First-principles data

r2SCAN run on α-Ga2O3 (R-3c) with Ta on 3.12% of the Ga sites (1.3×10²¹ cm⁻³), periodic array of neutral dopants, at the undoped r2SCAN lattice, site symmetry 1, no spin-orbit coupling (remark: not checked against measurements; another form is close in energy, and other methods may prefer it) finished: first moment of the minority-spin Ta d-derived conduction-band level, measured from the VBM = 5.59 eV, onset of the minority-spin Ta d-derived conduction-band states above the VBM = 5.31 eV, E_top of the minority-spin Ta d conduction-band level − E_VBM = 6.02 eV, minority-spin Ta d-level occupancy in the CB = 0.0 %, on-site Ta contribution to the minority-channel Ta d state in the conduction band = 62 %